We ran r2SCAN+rVV10 on an unsupported (101) nanosheet comprising 12 cationic layers of orthorhombic Pca21-Hf0.5Zr0.5O2 (bare faces, alternately stacked Hf and Zr planes, polar direction parallel to c) (remark: not checked against measurements; includes the effect of the field from its faces' net charge; it may have no barrier to the lower form; only metastable) and found that its excess stress per surface in the direction of the 5.04 Å cell edge (positive values tensile) is -4.01 N/m, its excess stress per surface transverse to the 5.04 Å cell edge (positive values tensile) is 1.15 N/m and its magnitude of the excess shear force per unit length per face along the 5.04 Å cell edge is 0.24 N/m.